DFT results

N on O's site near the interface of amorphous Al2O3 on amorphous InGaZnO4 (0.6 Å into the amorphous InGaZnO4 from interface 2, at a site bonded to 1 Al + 1 Ga + 1 In) was studied in HSE06 (remark: one site in one model; shallow levels aren't counted; includes a wider rearrangement of the stack; a more oxidized form may be more stable; its depth differs with its charge), where its lowest-formation-energy charge state with the Fermi level at the valence band edge of amorphous InGaZnO$_{4}$ equals 5 e and its stable charge state at the CBM of amorphous InGaZnO$_{4}$ equals -1 e.

Within r2SCAN, O_i near the a-SiO$_{2}$/a-InGaZnO$_{4}$ interface (5.7 Å into the amorphous InGaZnO4 from interface 1, bonded to 1 In + 1 O + 1 Zn at charge +2, bonded to 2 Ga + 1 In + 1 Zn at charge -2) (remark: one site in one model; shallow levels aren't counted; includes a wider rearrangement of the stack; the defect moves or rebonds away from this site; its depth differs with its charge) is found to have a lowest-formation-energy charge state with the Fermi level at the valence band edge of amorphous InGaZnO$_{4}$ of 2 e and a stable charge state at the CBM of amorphous InGaZnO$_{4}$ of -2 e.

Within HSE06, C_O + H near the interface of amorphous HfO$_{2}$ on amorphous InGaZnO$_{4}$ (1.0 Å into the amorphous InGaZnO4 from interface 2) (remark: one site in one model; shallow levels aren't counted; the passivant doesn't stay bonded at the defect; includes a wider rearrangement of the stack) is found to have a lowest-formation-energy charge state with the Fermi level at the valence band edge of amorphous InGaZnO$_{4}$ of 7 e and a stable charge state at the CBM of amorphous InGaZnO$_{4}$ of 5 e.